First-principles data

F-terminated m-HfO2(-111) (18.3 F nm⁻²), surface Hf atom (bonded to 3 O and 4 F, and to S of the adsorbate; 2.1 Å below the adsorbate-free surface's top heavy atom) beside intact adsorbed EtSH, surface concentration Γ = 0.76 nm⁻² / r2SCAN ΔSCF on r2SCAN+rVV10 geometries (remark: its lab check passed, but had no case like this; the surface is metastable, as it has a lower form; its calibration, in a metal, may not carry over; a bond of the surface opens; less sure for a transition metal in a compound) / binding energy Eb of the hafnium 4f7/2 level with respect to the vacuum level of the surface without adsorbates (calibrated to one measured line): 24.65 eV